| Crystal | Symmetry | System | Theory | Result |
|---|---|---|---|---|
| tetragonal CdSnWO6 | P4_2nm | neutral O-site vacancy (4-fold site), 36-atom cell | HISS | computed largest energy gap near the Fermi level 2.852 eV; computed HOMO-LUMO gap 2.852 eV |
| W2Mo3Se10 | Cm | sheet, 2 layers | r2SCAN+D3(BJ) | m_e* 0.48 m_0 |